Simulation summary

Y2RhIr3Si4 [P-4m2] by r²SCAN -> average Bader volume of Y 14.3 Å3, average Bader volume of Rh 18.8 Å3, average Bader volume of Ir 24.8 Å3, average Bader volume of Si 10.9 Å3
TiO(SO4) [C2/c] by r²SCAN -> average Bader volume of Ti 7.0 Å3, average Bader volume of S 3.4 Å3, average Bader volume of O 14.7 Å3